Calculated properties

crystal; case; functional; remark; stable charge state across the GaN band gap [e]
near-interface V_N–S defect in the Al2O3/GaN(0001) stack; interface 1 (Al2O3 on Ga-polar GaN(0001)), 1.5 Å into the GaN; DFT-r2SCAN; "one site in one model; shallow levels aren't counted"; 1